- breithauptite (nickel antimonide) (P63/mmc), (11-23) surface plane, non-spin-polarized: r²SCAN surface formation energy 0.97 J m-2
- FeAl2Si2 (C2/m): r²SCAN K0 121 GPa